Simulation summary

crystal & symmetry & method & resistivity–mean free path product along the worst axis [×10⁻¹⁶ Ω m²] \\
\hline
Ba3Sn11 & Immm & r²SCAN & 35.3 \\
Cu14AlSi & Amm2 & r²SCAN & 11.3 \\
PrPdSn & Pnma & r²SCAN & 25.9 \\
Rh2IrIn4 & R-3m & r²SCAN & 26.0 \\
VRuBi & P4/nmm & r2SCAN+rVV10 & 46.9 \\
CaCoRhGe2 & I-4m2 & r²SCAN & 23.8 \\
ScPd8Ag2 & C2/m & r²SCAN & 20.8 \\
Sr2PtZn4Ga3 & P-4m2 & r²SCAN & 33.1 \\
Sr2PdAgIn4 & Amm2 & r²SCAN & 21.9 \\
Bi & I4/mmm & r2SCAN+rVV10 & 26.2 \\
CaLa2MgFe & P4/mmm & r²SCAN & 61.3 \\
Cr3Ir7 & C2/m & r²SCAN & 23.3 \\